Simulation summary

Formula; Space group; Functional; Remark; Bulk modulus [GPa]
Mn2PrGe2C; P4/mmm; MACE-MPA-0 (machine-learned potential); -; 119
CoTa; Pm-3m; GGA-PBEsol; not the ground state; 187